HSE06 ΔSCF on r2SCAN+rVV10 geometries predicts that a surface Hf atom (bonded to 6 O, and to F of the adsorbate; 1.1 Å below the adsorbate-free surface's top heavy atom; one of 3 alike) beside reacted TaF5 (split into F4Ta (on Hf and O) and F (on Hf)) on clean m-HfO2(-111) (adsorbed at an areal density of 0.76/nm²) (remark: its lab check passed, but had no case like this; its calibration, in a metal, may not carry over; other products may be lower; less sure for a transition metal in a compound) has a core-level Hf 4f7/2 binding energy (from the vacuum level of the adsorbate-free surface, calibrated to one measured line) of 21.62 eV.